formula, symmetry, theory, bulk modulus [GPa], lab value
RhNiMg4, #180, r2SCAN+rVV10, 79, -
Ti2MnO4, #88, r2SCAN+U+rVV10, 167, -
Pb3CuY5, #193, r2SCAN+rVV10, 67, -
LiEuAg2P2, P-3m1, r²SCAN, 72, -
Y4SnN3, P63/mmc, r2SCAN+rVV10, 129, -
chalcopyrite AlCuS2, -, r2SCAN+rVV10, 91, bulk modulus = 99 GPa (chalcopyrite)
ZrCuAgTe3, #12, r²SCAN, 40, -
NaSbF4, #14, r2SCAN+rVV10, 21, -
Bi2W3O10(TeO3)2, C2/c, r²SCAN, 57, -
ordered AgTe1.5S0.5, #9, r2SCAN+rVV10, 22, -
ordered Mg1.5Hg0.5Ag, #164, r2SCAN+rVV10, 69, -
IrW5Ta6, #71, r²SCAN, 267, -